Calculated properties

1. Pm-3m HoMg(100) on Pmc21 AlGaN2(100) [wurtzite (11-20)]: r2SCAN+rVV10 (remark: this method failed a lab check: work of separation) separation work 3.74 J m-2
2. P6₃/m Si₃N₄(0001) grown on R3̄m CdCl₂(0001): r2SCAN+rVV10 separation work 0.278 J m-2, shortest interatomic distance across the interface 2.95 Å, interface dipole 0.752 eV
3. Fm3̄m ScSe(100) grown on Immm Sr₂PdO₃(101): r2SCAN+rVV10 (remark: this method failed a lab check: work of separation) separation work 1.16 J m-2
4. F4̄3m ScPdSb(110) grown on Pnnm FeSe₂(001): r2SCAN+rVV10 separation work 1.50 J m-2, shortest interatomic distance across the interface 2.51 Å, interface dipole -0.701 eV
5. Pmmn Ag₃Sn(001) grown on P6₃/mmc Ti(101̄0): r2SCAN+rVV10 separation work 3.38 J m-2, shortest interatomic distance across the interface 2.86 Å, contact potential difference Φ(Ag₃Sn) − Φ(Ti) 0.538 eV
6. C2/c Nb₂O₅(111) grown on P4₁2₁2 TeO₂(110): r2SCAN+rVV10 separation work 0.784 J m-2, shortest interatomic distance across the interface 1.97 Å, interface dipole 0.829 eV
7. R3̄c Al₂O₃(011̄2) grown on P6₃mc AlN(101̄0): r2SCAN+rVV10 separation work 1.60 J m-2, shortest interatomic distance across the interface 1.85 Å, interface dipole -0.115 eV
8. F4̄3m CuBr(110) grown on F4̄3m GaP(110): r2SCAN+rVV10 separation work 1.15 J m-2, shortest interatomic distance across the interface 2.16 Å, interface dipole -0.143 eV
9. I4/mmm Pr₂O₂Te(101) grown on Fd3̄m Ge(111): r2SCAN+rVV10 separation work 0.597 J m-2, shortest interatomic distance across the interface 3.19 Å, interface dipole -1.72 eV
10. P6̄m2 WN(0001) grown on Pm3̄n Nb₃Pt(111): r2SCAN+rVV10 separation work 6.17 J m-2, shortest interatomic distance across the interface 2.53 Å, contact potential difference Φ(WN) − Φ(Nb₃Pt) 1.44 eV
11. Fm3̄m PbS(110) grown on Aea2 Si₂CN₄(100): r2SCAN+rVV10 separation work 0.748 J m-2, shortest interatomic distance across the interface 2.14 Å, interface dipole -0.989 eV
12. P2/c ScNbO₄(010) grown on P2₁3 RuGe(100): r2SCAN+rVV10 separation work 1.19 J m-2, shortest interatomic distance across the interface 2.13 Å, interface dipole -0.183 eV
13. bilayer ScCl3: r2SCAN+rVV10 interfacial work of separation 0.165 J m-2, interlayer shear stiffness 9.83 GPa/nm, interlayer gap between outermost atomic planes 3.05 Å
14. I41md TaAs(001) on P21/c ZnAs2(100): r2SCAN+rVV10 (remark: this method failed a lab check: work of separation) separation work 0.610 J m-2
15. Ia3̄ Pr₂O₃(110) grown on Fd3̄m ZnGa₂O₄(110): r2SCAN+rVV10 separation work 1.99 J m-2, shortest interatomic distance across the interface 1.85 Å, interface dipole -2.44 eV
16. P6̄2m Pd₂Si(101̄0) grown on F4̄3m SiC(110): r2SCAN+rVV10 (remark: this method failed a lab check: work of separation) separation work 2.83 J m-2